Simulation summary

Within r2SCAN ΔSCF on r2SCAN+rVV10 geometries, a Sb atom (in H2Sb; bonded to 2 H, and to 3 Cu of the surface) of reacted SbH3 (split into H2Sb (on Cu) and H (on Cu)) on bare Cu(111) (coverage 1.14 per nm²) (remark: not checked against measurements; other products may be lower) is found to have a core-level Sb 3d5/2 binding-energy shift (relative to Sb bonded to 3 H in gaseous SbH3, after adding the adsorbate-free surface's work function) of -2.59 eV, an initial-state part of the Sb 3d5/2 shift (relative to Sb bonded to 3 H in gaseous SbH3, after adding the adsorbate-free surface's work function) of 0.99 eV and a final-state (screening) part of the Sb 3d5/2 shift (relative to Sb bonded to 3 H in gaseous SbH3, after adding the adsorbate-free surface's work function) of -3.58 eV.